HSE06 predicts that Sc3CoAu2 (P4/mmm) has a total magnetic moment per atom of 0.16 Bohr magnetons per atom. HSE06 predicts that tetragonal Co2TaMg (P4/mmm) has a total magnetic moment per atom of 0.49 Bohr magnetons per atom.